DFT results

Calculations on Al₂GaIn₇P₈Sb₂ in Pm, monoclinic with r2SCAN yield a mixing enthalpy with respect to R3m In₄AlP₄Sb and R3m Ga₄AlP₄Sb of 9.984 meV per atom.